Computed values

Crystal  Space group  System  Theory  Remark  Result
rhodium silicide  P213, no. 198  added Si atom, having taken the site of one Rh, which it pushed off  r2SCAN + dilute-defect thermodynamics  not checked against measurements; a host atom left its site as it relaxed; may not be converged with the cell's size  low-temperature effective formation energy at exact stoichiometry 4.92 eV
amorphous indium-gallium oxide (1:2 In:Ga)  -  Ga atom (bonded to 5 O; 3.35 Å from the defect) at an O vacancy (charge +2; the missing O was bonded to 1 In and 2 Ga; nearest metals Ga at 2.1 Å, Ga at 2.2 Å, In at 2.9 Å, In at 3.3 Å and Ga at 3.4 Å)  DFT-r2SCAN  not checked against measurements; a learned potential made the glass; without the cell's charged background, about 0.2 eV higher per unit of positive charge; with the core hole its sign may differ  initial-state Ga 1s core-level binding energy shift relative to the Ga average in the defect-free film -0.10 eV; initial-state Ga 1s core-level binding energy shift relative to the same atom in the defect-free structure 0.21 eV
H-adsorbed β-Si3N4(0001) (rearranged, initially bare, 4.0 atoms/nm²)  -  1.50 nm² cell  rev-vdW-DF2//r2SCAN+rVV10  -  vacuum level shift relative to the unmodified surface, referenced to the electrostatic potential deep in the slab -0.98 eV
the second transition state in the aqueous cleavage of the Si-C bond of SiF3-CH3 (a cluster model of a low-k organosilicate) by F⁻  -  1 further explicit water, etchant at 1 mol/L, associative path; at this point: Si-O forms  B3LYP-D4/C-PCM  -  imaginary frequency magnitude 40 cm⁻¹
reaction Al(CH3CH(CH2)CH3)3Cl* + Cu* → Al(CH3CH(CH2)CH3)2Cl* + Cu(CH3CH(CH2)CH3)* on Al/Cu-terminated η2-CuAl(001) (axes b < c < a)  -  -  harmonic transition-state theory on RPBE//rev-vdW-DF2  only an estimate, as no saddle converged  base-10 logarithm of the per-site forward rate constant in s⁻¹ at 200 °C and unit coverages 8.7; base-10 logarithm of the per-site forward rate constant in s⁻¹ at 300 °C and unit coverages 9.5; base-10 logarithm of the per-site forward rate constant in s⁻¹ at 400 °C and unit coverages 10.1; log10 of the reverse rate constant in s⁻¹ at 300 °C, per site at unit coverages 3.3
elementary step CH3CH(CH3)OH* ⟶ CH3CH(CH3)O* + H* on an Ir(111) surface precovered with hexafluoroacetylacetonate at 1.9 nm⁻²  -  1.61 nm² cell, hfac: hexafluoroacetylacetonate  optB88-vdW//rev-vdW-DF2  the same calculation in rev-vdW-DF2 missed its lab check on clean surfaces' barriers  transition-state energy relative to the adsorbed reactant 0.89 eV
alpha-quartz SiO2  P3221  Ge on Si's site next to interstitial Cu, charge 0, spin 1/2, about C1 symmetry, nucleus: O with 2 Si at 1.65 to 1.66 Å and 1 Cu at 1.98 Å, 1.98 Å from the atom with the most spin  r2SCAN on HSE06 geometries  this charge is never the stable one; the sign means little, as η is near 1  ¹⁷O quadrupole coupling constant 4.63 MHz
otherwise H-covered Ge(001)-2×1  -  band of the antisymmetric B-H stretch of BH2 bonded to two Ge (one mode per cell) at the reacting site after the step B2H6(g) → BH3* + BH3(g) (at the two atoms of one dimer (bare Ge and bare Ge)), 2.6 nm² cell  DFT-PBEsol  not checked against measurements; the product may have lower forms; rough, from few k-points  in-plane IR intensity per cell (x + y) 20 km/mol
reaction Ni(iPr-dad)2(g) + 1/2 Si2Cl6(g) + 3/2 H2(g) → NiSi(s) + 2 CH3C(CH2)NH2(g) + 2 CH2CNH(g) + 3 C2H4(g) + 3 HCl(g)  -  iPr-dad: 1,4-diisopropyl-1,4-diazabutadiene  rev-vdW-DF2  this method missed its lab check, putting depositions too far uphill  E_elec(products) − E_elec(reactants) 7.57 eV; ΔG_rxn (200 °C, each gas at 1 bar) 1.09 eV; ΔG_rxn (300 °C, each gas at 1 bar) -0.14 eV; ΔG_rxn (400 °C, each gas at 1 bar) -1.36 eV
molybdenum phosphide  P-6m2, no. 187  substitutional hafnium on the molybdenum site  PBEsol on r2SCAN geometries  not checked against measurements  heat of solution of hafnium (references: bulk Hf and bulk Mo) -0.54 eV
m-HfO2(-111), clean surface  -  ligand transfer O* + Htfac → O-H* + tfac* (tfac = trifluoroacetylacetonate), which hands tfac to a top Hf atom (originally bonded to 6 O), 1.31 nm² cell  rev-vdW-DF2//r2SCAN+rVV10  not checked against measurements  adsorption energy before reaction (negative if bound) -1.19 eV; energy of the product relative to the separated reactants -2.12 eV; ΔE_rxn from separated reactants to product, lowest-energy surface structure found -2.48 eV
SiHCl3 adsorbed on Si-terminated Mo3Si(110) with 8.9 × 10¹⁴ atoms/cm² of predeposited Si  -  1.35 nm² cell  r2SCAN+rVV10//rev-vdW-DF2  the same calculation in rev-vdW-DF2 missed its lab check on clean surfaces  adsorption energy E_ads (negative = bound) -0.48 eV
C at a subsurface interstitial site of Al-terminated Al3Ta(110)  -  1.4 C atoms/nm², most stable site 2.15 to 5 Å deep  rev-vdW-DF2  this method missed its lab check on pure metals  absorption energy (C referenced to gas-phase CH4 − 2 H2, negative = exothermic) 2.24 eV; relative energy vs. surface C -0.41 eV
bixbyite In2O3  Ia-3  N on O's site next to Zn on In's site, charge -1, spin 1/2, on the In site with 6 O at a mean 2.19 Å, about C1 symmetry, nucleus: O with 3 In at 2.13 to 2.22 Å and 1 Zn at 2.20 Å, 2.92 Å from the atom with the most spin  r2SCAN on HSE06 geometries  -  ¹⁷O quadrupole coupling constant 1.60 MHz; Voronoi spin population of the atom 0.024 electrons
single In atom adsorbed at a close-packed step of Rh(100)  -  -  transition-state theory on PBEsol  the same calculation in r2SCAN+rVV10 missed its lab check on barriers  rate constant k(25 °C) per path for hops along the step's lower edge 500000 s⁻¹; rate constant k(100 °C) per path for hops along the step's lower edge 1.1e+07 s⁻¹; rate constant k(250 °C) per path for hops along the step's lower edge 3.9e+08 s⁻¹; rate constant k(400 °C) per path for hops along the step's lower edge 2.8e+09 s⁻¹
ZnTe  F-43m  vacancy of Te, net spin 1 μB at charge +1 and 0 μB at charge 0  HISS  one charge is never the lowest (negative U); one vibration describes it poorly; from an extrapolated curve; such barriers missed their lab check, and real ones can be far lower  height of the crossing point above the initial-state minimum in the configuration coordinate diagram, hole capture at q = 0 0.01 eV; Marcus barrier height for hole trapping at the defect with charge 0 0.02 eV
amorphous indium-zinc oxide (1:3 In:Zn)  -  Zn atom (bonded to 4 O; 2.68 Å from the defect) at interstitial H (charge -1; as a hydroxyl; nearest metals In at 2.6 Å, Zn at 2.7 Å, In at 2.7 Å, Zn at 2.9 Å and Zn at 2.9 Å)  HSE06 on r2SCAN geometries  such values missed their lab check; a learned potential made the glass; it may ionize in a larger cell; metals trap two of the electrons, and in HSE06 such forms are almost never as stable as charge +1; includes a lasting rearrangement of the glass  ⁶⁷Zn quadrupolar coupling constant C_Q 17.6 MHz
aluminum arsenide  F-43m, no. 216  under a constant hydrostatic tension of 2 GPa, in shear on (111) along [11-2], other stresses relaxed, stress and strain counted from the hydrostatic state  DFT-r2SCAN  -  τ_true(γ = 42%) 7.26 GPa; τ_true(γ = 45.5%) 7.30 GPa; τ_true(γ = 49%) 7.18 GPa; τ_true(γ = 52.5%) 6.75 GPa
4H-silicon carbide  -  vacancy on the silicon sublattice paired with the oxygen interstitial, on the hexagonal site of Si, net spin 1 μB at charge +1 and 0 μB at charge 0  HISS  the same atoms are lower as another defect; the spin is unsure; may be a broken-symmetry spin state  generalized coordinate change ΔQ, charge states +1/0 2.88 amu^½ Å; maximum ionic displacement between the +1 and 0 charge states 0.46 Å
Ga2O3 in the amorphous phase  -  Ga atom (bonded to 5 O; 3.83 Å from the defect) at an O vacancy (charge 0; the missing O was bonded to 3 Ga; nearest metals Ga at 1.4 Å, Ga at 1.8 Å, Ga at 2.2 Å, Ga at 2.8 Å and Ga at 3.0 Å)  DFT-r2SCAN  such values missed their lab check; a learned potential made the glass; the sign means little, as η is near 1  C_Q(⁷¹Ga) 22.4 MHz; asymmetry parameter η of the electric field gradient tensor 0.97
reaction TiF4* → TiF3* + F* on Al-terminated γ-TiAl(110) precovered with 8.8 CH3 per nm²  -  1.37 nm² cell  harmonic transition-state theory on RPBE//rev-vdW-DF2  the surface itself rearranges; the layer rearranges into a higher form than its reference, and a lower one may exist; the layer has a lower arrangement that the search missed; the barrier may be too high, as the path starts above the reactants' lowest state; the search may have missed a lower arrangement of the layer; may include a further rebuilding of the surface; the layer is metastable; may be too fast, as any rise to the separated fragments isn't counted; the reactant is unbound in this method, so this means little  log10(k_f/s⁻¹) at 200 °C -3.5; log10(k_f/s⁻¹) at 300 °C -0.6; log10(k_f/s⁻¹) at 400 °C 1.4
pristine Pt(111)  -  ordered monolayer of the phosphonic acid C11H25O3P (R-PO(OH)2 → RPO3H* + ½ H2, R = undecyl), 3.75 molecules per nm², 1 per cell  optB88-vdW on rev-vdW-DF2 geometries  this kind of calculation missed its lab check; such changes were mostly too negative; noisy by about 0.05 eV  work function difference (coated minus uncoated) -1.68 eV
zincite (zinc oxide)  -  substitutional silver on the zinc site paired with substitutional sodium on the zinc site, charge -1, spin 1/2, about Cs symmetry, nucleus: O with 2 Zn at 1.92 Å, 1 Ag at 2.02 Å and 1 Na at 2.25 Å, 2.02 Å from the atom with the most spin  DFT-HSE06  sensitive to the k-mesh  isotropic hyperfine interaction with the oxygen-17 nucleus -36.3 MHz; axial component of the ¹⁷O hyperfine tensor, (A∥ − A_iso)/2 -46.3 MHz; ¹⁷O quadrupole coupling constant -5.84 MHz; η_Q 0.85; Voronoi spin population of the atom 0.285 electrons; s-projected spin magnetization within the atom's PAW sphere 0.007 electrons
single-layer GaSe stacked on polar single-layer Ga2Se3 with the α-In2Se3 structure  -  1×1 on 1×1 cells, the polar layer strained to fit, the polar layer's dipole towards GaSe, which lies on its fourfold side  optB86b-vdW  not checked against measurements; sensitive to the choice of valence shells  E_b 19.02 meV Å⁻²; distance from the top atomic plane of the lower layer to the bottom atomic plane of the upper layer 3.180 Å
Hf–N bond-breaking reaction of Hf(OH)3-NHHf(OH)3 (a cluster representing an oxidized hafnium nitride surface) with F⁻ in water  -  3 further explicit waters, etchant at 1 mol/L, a path on which the metal first binds the new group  r2SCAN-D4/SMD//B3LYP-D4  this method missed its lab check; includes the metal's uptake of water; the metal may hold too few waters; forms with a further bridge, which can be much lower, were left out  relative free energy of TS2 at 25 °C (Hf-N cleavage, separated reactants taken as zero) -131.2 kJ/mol
OH-terminated anatase TiO2(001) (4.7 terminal OH nm⁻²)  -  N atom (in H3N2; bonded to H and N, and to Ti of the surface; accepting an H bond from O) of the adsorbed product of the step OH* + N2H4 → NHNH2* + H2O, coverage 0.78 per nm²  r2SCAN ΔSCF on r2SCAN+rVV10 geometries  the real surface's full reconstruction is left out; the product may have lower forms  E_B(N 1s) (adsorbate-free surface E_vac = 0, calibrated to one experimental line) 404.76 eV
bare θ-TaN(0001), ending in Ta  -  surface Ta atom (bonded to 3 N, and to N of the adsorbate; 0.1 Å above the adsorbate-free surface's top heavy atom) beside reacted SiMe2(NMe2)2 (split into C4H12NSi (on Ta) and C2H6N (on Ta)), coverage 1.12 per nm²  RPBE ΔSCF on r2SCAN+rVV10 geometries  its lab check passed, but had no case like this; the surface is metastable, as it has a lower form; other products may be lower  Ta 4f7/2 CLS relative to the substrate component -0.68 eV
N_O defect near the interface of SiO2 with the polar faces of Al0.25Ga0.75N  -  1.2 Å into the amorphous SiO2 from interface 2, the N face, (000-1), of Al0.25Ga0.75N against SiO2, at a site bonded to 2 Si  DFT-HSE06  one site in one model  net spin polarization N↑ − N↓ in charge state 0 1 μ_B; distance from the N atom to its nearest bonded neighbor, Si, in the 0 charge state 1.732 Å; IAO charge of the N atom, charge state 0 -1.11 e; highest Hirshfeld atomic spin density, on N, q = 0 0.69 μ_B
pristine Al(111)  -  Cl atom (in AlCl2; bonded to Al, and to Al of the surface) of the adsorbed product of the step AlCl3 → AlCl2* + Cl*, coverage 0.91 per nm²  r2SCAN on r2SCAN+rVV10 geometries  the product may have lower forms  initial-state Bader charge of Cl (no core hole) -0.86 e; Q_Bader of Cl (final state, incl. core-hole charge) -0.16 e; change in adsorbate Bader electron population from the ground state to the core-hole state (overestimates electron transfer) 0.83
bare Ta(110)  -  surface Ta atom (bonded to 10 Ta, and to 2 Cl and Ta of the adsorbate; level with the adsorbate-free surface's top heavy atom) beside reacted TaCl5 (split into Cl3Ta (on Ta) and 2 × Cl (on Ta)), coverage 0.81 per nm²  r2SCAN ΔSCF on r2SCAN+rVV10 geometries  its lab check passed, but had no case like this; other products may be lower  BE(Ta 4f7/2) relative to the Fermi edge with single-line experimental calibration 21.94 eV; Ta 4f7/2 CLS relative to the substrate component 0.38 eV; initial-state contribution to the substrate-referenced tantalum 4f7/2 binding-energy shift 0.41 eV; final-state (screening) contribution to the Ta 4f7/2 binding energy shift from the substrate line -0.03 eV
the gas-phase silylation MoO2(acac)2 + SiHCl3 → MoO2(SiCl3)(acac) + Hacac  -  Hacac: acetylacetone (enol), acac: acetylacetonate  transition-state theory with Eckart tunneling on ωB97M-V//ωB97X-D3(BJ)  not checked against measurements; a far lower saddle may exist; another path may be far faster  log10 of the ratio of reaction rate to collision rate at 100 °C in the high-pressure limit -33.9; log10 of the ratio of reaction rate to collision rate at 200 °C in the high-pressure limit -28.2; log10 of the ratio of reaction rate to collision rate at 300 °C in the high-pressure limit -24.4; log10 of the ratio of reaction rate to collision rate at 400 °C in the high-pressure limit -21.7
hexagonal boron nitride  -  substitutional aluminum on the boron site paired with substitutional oxygen on the nitrogen site, at the measured lattice, charge 0, spin 1/2, about Cs symmetry, nucleus: Al with 3 N at 1.78 to 2.26 Å and 1 O at 1.88 Å, part of the defect, 2.34 Å from the atom with the most spin  DFT-HSE06  -  quadrupole coupling constant C_Q(²⁷Al) 18.3 MHz; η_Q 0.03; Voronoi spin population of the atom 0.264 electrons; s-projected spin magnetization within the atom's PAW sphere 0.056 electrons; integrated p spin density inside the atomic PAW sphere 0.074 electrons; d-orbital spin population in the atom's PAW sphere 0.013 electrons